DFT results

crystal, space group, system, theory, density of electronic states g(E) within roughly 0.4 eV on either side of the Fermi level [states/eV per atom]
triclinic Pd₄S₃Se₂Te₃, P1, -, DFT (LDA), 0.566
Sc15MoN16, Im-3m, -, DFT-HSE06, 0.193
tetragonal AlRh₁₁Ta₄, I4/mmm, -, DFT-r2SCAN, 0.485
4H(a)-tantalum diselenide, -, "point defect Ga_Ta (site 1 of 3), 25% Ga doping", LDA (VWN), 0.662